DFT results

With DFT (r2SCAN), we obtain for half-Heusler ErNiSb [F-43m] (remark: doubtful) a D(E) averaged from about 0.2 eV below to about 0.2 eV above E_F of 0.340 states/eV per atom and a degree of spin polarisation around E_F of -80.66 %.